With DD-r2SCAN, we obtain for a pair made of a carbon-for-nitrogen substitution and an oxygen-for-nitrogen substitution in aluminium nitride (energetically preferred configuration in each charge state) (remark: not checked against measurements) an algebraically smallest eigenvalue of Pij, the elastic dipole tensor, in the 0 charge state (positive if the crystal expands) of 2.9 eV, an intermediate eigenvalue of the elastic dipole tensor in charge state 0 (positive for lattice expansion) of 4.4 eV and an elastic dipole tensor, max. principal value (q = 0, > 0 for expansion) of 5.3 eV.